DFT results

## MAX-phase Ti2GaN, crystal structure from r2SCAN
PBEsol results
ρ₀λ product along a (constant mean free path approximation): 17.1 ×10⁻¹⁶ Ω m²
ρ₀λ product along c (constant mean free path approximation): 14.3 ×10⁻¹⁶ Ω m²
resistivity-mean free path product ρλ in the constant-λ approximation (from the orientationally averaged conductivity): 16.1 ×10⁻¹⁶ Ω m²